Computed values

| formula | method | remark | entropy of reaction at 298 K and 1 bar [J/(mol K)] | ΔZPE of reaction [kJ mol⁻¹] |
|---|---|---|---|---|
| gas-phase protolysis MnCp2 + HCOOH → Mn(HCOO)Cp + CpH | ωB97X-D3(BJ) | a ground state's spin is unsure | 20.3 | -0.8 |